First-principles data

- R-3m RbTmS2(0001) on I-42d CaGeN2(110): r²SCAN+rVV10 work of separation 0.429 J/m², shortest distance across 2.58 Å, interface dipole -4.34 eV
- LaRu2(100) deposited on NiS(11-20), lattice match 2: r²SCAN+rVV10 work of separation 3.27 J/m², shortest distance across 2.25 Å, contact potential -2.98 eV
- Im-3m Ta(110) on Fm-3m BaS(100), fit 2: r²SCAN+rVV10 (remark: this method failed a lab check: work of separation) work of separation 1.26 J/m²
- CaS(100) deposited on RuAl2(001), lattice match 2: r²SCAN+rVV10 work of separation 0.865 J/m², shortest distance across 2.58 Å, interface dipole -1.83 eV
- CaO(100) deposited on Gd3BiO3(20-1): r²SCAN+rVV10 work of separation 0.675 J/m², shortest distance across 2.23 Å, interface dipole -2.83 eV
- Al(111) deposited on MnBi(10-10): r²SCAN+rVV10 work of separation 1.01 J/m², shortest distance across 2.67 Å, contact potential -0.273 eV
- Bi3Se4(0001) deposited on BeO(10-10): r²SCAN+rVV10 (remark: this method failed a lab check: work of separation) work of separation 0.295 J/m²
- P63/mmc MoSe2(0001) on P43212 SiO2(100): r²SCAN+rVV10 work of separation 0.478 J/m², shortest distance across 2.40 Å, interface dipole -1.72 eV
- AlSb(110) deposited on BaCeO3(001): r²SCAN+rVV10 work of separation 1.76 J/m², shortest distance across 1.76 Å, interface dipole 1.98 eV
- ZrCoBi(100) deposited on PbZrO3(001): r²SCAN+rVV10 work of separation 1.85 J/m², shortest distance across 1.87 Å, interface dipole 0.473 eV
- IrGe(101) deposited on TaNi2(001): r²SCAN+rVV10 work of separation 4.02 J/m², shortest distance across 2.25 Å, contact potential -0.140 eV
- SrPd2(100) deposited on Zr5Ge3(10-10), lattice match 2: r²SCAN+rVV10 work of separation 2.81 J/m², shortest distance across 2.49 Å, contact potential 0.267 eV
- NbIr3(100) deposited on hexagonal Si3N4(10-10): r²SCAN+rVV10 (remark: this method failed a lab check: work of separation) work of separation 3.42 J/m²
- KPrO2(10-14) deposited on rhombohedral Al2O3(11-23), lattice match 2: r²SCAN+rVV10 work of separation 2.00 J/m², shortest distance across 1.74 Å, interface dipole -2.09 eV
- PaAs(100) deposited on RbPrSe2(10-14): r²SCAN+rVV10 (remark: this method failed a lab check: work of separation) work of separation 0.720 J/m²
- Fe(110) on top of rock salt-type ZrC(001): r²SCAN+rVV10 work of separation 3.04 J/m², work of adhesion (at most twice the metal's surface energy) 3.04 J/m², contact angle 86.0 degrees, spacing 1.61 Å
- CaBr2(100) deposited on InP(110), lattice match 3: r²SCAN+rVV10 work of separation 0.461 J/m², shortest distance across 2.65 Å, interface dipole 0.930 eV
- YB12(111) deposited on ScRh3(111): r²SCAN+rVV10 work of separation 5.31 J/m², shortest distance across 2.08 Å, contact potential 1.48 eV
- TlBiTe2(10-14) deposited on CdZnTe2(100) [zincblende (110)]: r²SCAN+rVV10 work of separation 0.469 J/m², shortest distance across 2.90 Å, interface dipole -0.499 eV
- NbB2(10-11) deposited on tetragonal PbTiO3(100): r²SCAN+rVV10 (remark: this method failed a lab check: work of separation) work of separation 1.52 J/m²
- YNi2(110) deposited on CaCl2(110): r²SCAN+rVV10 (remark: this method failed a lab check: work of separation) work of separation 0.747 J/m²
- BiOI(001) deposited on cubic ZnS(110): r²SCAN+rVV10 work of separation 0.191 J/m², shortest distance across 3.70 Å, interface dipole -0.0621 eV
- Fm-3m CdO(100) on Cmcm InI(010): r²SCAN+rVV10 work of separation 0.628 J/m², shortest distance across 2.60 Å, interface dipole -0.350 eV
- BeS(111)B deposited on RbHoO2(0001): r²SCAN+rVV10 work of separation 1.40 J/m², shortest distance across 1.45 Å, interface dipole 6.35 eV
- Ti3Al(0001) deposited on MgAl2O4(111): r²SCAN+rVV10 (remark: this method failed a lab check: work of separation) work of separation 2.99 J/m²
- hexagonal MoS2(0001) deposited on CuInS2(101): r²SCAN+rVV10 work of separation 0.255 J/m², shortest distance across 2.30 Å, interface dipole -0.231 eV
- In(110) deposited on CaSc2O4(001): r²SCAN+rVV10 (remark: this method failed a lab check: work of separation) work of separation 0.784 J/m²
- Ta2Ni(101) deposited on cubic TaN(100), lattice match 2: r²SCAN+rVV10 work of separation 4.15 J/m², shortest distance across 2.03 Å, contact potential 1.43 eV
- ZnRh2O4(111) deposited on Cu2HgSiS4(110): r²SCAN+rVV10 work of separation 1.32 J/m², shortest distance across 1.99 Å, interface dipole -0.533 eV
- PrOCl(001) deposited on CuInSe2(110): r²SCAN+rVV10 work of separation 0.317 J/m², shortest distance across 2.81 Å, interface dipole -0.155 eV
- P63/mmc BN(0001) on I41/a CaWO4(101): r²SCAN+rVV10 work of separation 0.380 J/m², shortest distance across 2.66 Å, interface dipole -0.238 eV
- Ba(110) on top of Ti-terminated 211 MAX-type Ti2AlC(0001): r²SCAN+rVV10 work of separation 1.85 J/m², work of adhesion (at most twice the metal's surface energy) 0.798 J/m², contact angle 0 degrees, spacing 3.06 Å